DFT results

orthorhombic ordered Mg0.125Zn0.875Se0.125Te0.875 in No. 25 was studied in DFT (r2SCAN), where its aggregate shear-wave velocity VS equals 2.114 km/s and its Debye temperature (elastic) equals 230.3 K. Within DFT (r2SCAN), CuAl4 in I4/mmm is found to have a V/N of 14.8 Å^3/atom. tetragonal Zr3Pd5 in No. 123 was studied in DFT (PBEsol) (remark: without LO-TO splitting), where its highest optical phonon frequency at Γ equals 221 cm⁻¹. Within DFT (r2SCAN), Zn substituting for Cd in CdF2 in P42/mnm (1 in 8) is found to have a unit-cell parameter a of 5.057 Å, a c-axis length of 3.461 Å, an average nearest-neighbor distance at the 6-coordinate dopant site of 2.059 Å and a ΔV/V (per-atom volumes) of -3.303 %. Antimony substituting for magnesium in trigonal MgZn5SeTe5 in No. 156 (1 of 4 replaced) was studied in DFT (r2SCAN), where its unit-cell parameter a equals 4.325 Å, its c-axis length equals 21.25 Å, its average nearest-neighbor distance at the 4-coordinate dopant site equals 2.930 Å and its ΔV/V (per-atom volumes) equals 1.516 %. Within MACE-MPA-0 (machine-learned potential), monoclinic Ga2Ge2O7 in No. 14 is found to have a formation energy per atom of -1.87 eV atom⁻¹. Within HISS, orthorhombic Pd6Au5Al in No. 71 is found to have a calculated band gap of 0.00 eV. orthorhombic ScNbP in No. 62 was studied in PET-OMat-S (machine-learned potential), where its Hill-averaged shear modulus GH equals 80.69 GPa, its Young's modulus (Voigt–Reuss–Hill average) equals 202.8 GPa, its ν_VRH equals 0.257, its polycrystalline longitudinal sound velocity equals 6.742 km/s, its aggregate shear-wave velocity VS equals 3.856 km/s and its Debye temperature (elastic) equals 493.9 K. Within DFT (r2SCAN), the (101) surface of MgY5Sc4 in P4/mmm (10.2 Å film) (remark: doubtful: it includes the strain energy of another functional's geometry) is found to have a specific surface energy of 1.10 J m⁻². a (10-11)-oriented trigonal SrLa2 surface in No. 164 (film thickness 12.4 Å) was studied in DFT (r2SCAN), where its average nearest-neighbor distance equals 3.669 Å, its film thickness measured between the outermost atomic centers equals 10.60 Å and its min. internuclear distance equals 3.525 Å. Within HSEsol, FeCo3Pd2 in P-3m1 is found to have a calculated band gap of 0.00 eV. Within DFT (r2SCAN), a nanosheet of trigonal Li2PdBr6 in No. 162 (layer count 1) is found to have a conduction band minimum below the vacuum level of 5.82 eV. Within hybrid DFT (HSE06), monoclinic Ba2Au6Tl3In3 in No. 6 is found to have an electronic DOS in a window of about ±0.4 eV centered on the Fermi energy of 0.323 states/eV per atom and a ΔH_mix relative to BaAu3In3 (Pmmn) and BaAu3Tl3 (Pmmn) of 0.924 meV atom⁻¹. A (100) thin film of Y2Ge3N4O3 (roughly 8 angstroms thick, using the ordered phase's crystallographic axes, outermost nitrogen atoms replaced by phosphorus) was studied in hybrid DFT (HSE06), where its calculated direct band gap equals 0.816 eV. tetragonal Ti5WRu4 in No. 123 was studied in DFT (r2SCAN), where its unit-cell parameter a equals 3.072 Å and its c-axis length equals 15.60 Å. Within rMS-RPBEl, a neutral scandium-on-palladium antisite defect in Heusler ScPd2Pb (supercell of 32 atoms) is found to have an electronic DOS in a window of about ±0.4 eV centered on the Fermi energy of 0.465 states/eV per atom. The (100) surface of BaSr2Pd2 in Cmc21 (8.9 Å film) was studied in DFT (r2SCAN), where its specific surface energy equals 0.61 J m⁻². a (1 1 0)-oriented tetragonal Ti2V2Ir surface in No. 139 (film thickness 4.3 Å) was studied in DFT (r2SCAN), where its electronic DOS in a window of about ±0.2 eV centered on the Fermi energy equals 1.599 states/eV per atom. monoclinic ordered TiTa0.5Nb0.5Co2Al2 in No. 8 was studied in AM05, where its electronic DOS in a window of about ±0.4 eV centered on the Fermi energy equals 0.689 states/eV per atom. The (11-20) surface of SrAuBi in P63mc (4.8 Å film) was studied in HSEsol+SOC, where its calculated direct band gap equals 0.810 eV. tetragonal TiNb2TaC4 in No. 123 was studied in DFT (PBEsol), where its electronic DOS in a window of about ±0.4 eV centered on the Fermi energy equals 0.342 states/eV per atom. tetragonal Cs2AgPbBrCl5 in No. 79 was studied in DFT (PBEsol), where its electronic DOS in a window of about ±0.4 eV centered on the Fermi energy equals 0.156 states/eV per atom, its Hill-averaged shear modulus GH equals 11.28 GPa, its Young's modulus (Voigt–Reuss–Hill average) equals 30.19 GPa, its highest Gamma-point phonon wavenumber of the calculated cell equals 239.0 cm⁻¹, its ΔH_mix relative to Cs2AgPbCl6 (I4/m) and Cs2AgPbBr6 (I4/m) equals 2.670 meV atom⁻¹ and its ν_VRH equals 0.338. Hafnium substituting for palladium in delafossite PdCoO2 (1 of 7 replaced) was studied in hybrid DFT (HSE06), where its ΔE_sub equals -3.50 eV. Within DFT (r2SCAN), a (1 0 1)-oriented tetragonal magnesium indium selenide surface in No. 121 (film thickness 10.3 Å) is found to have an ionization energy of 6.16 eV.